{"compound": "zincblende GaSb", "system": "point defect Sn_Sb", "method": "DD-RSH-CAM", "shortest Sn–Ga separation, defect charge 0 [angstrom]": 2.59, "displacement of Sn from the lattice site in charge state 0 [angstrom]": 0.00}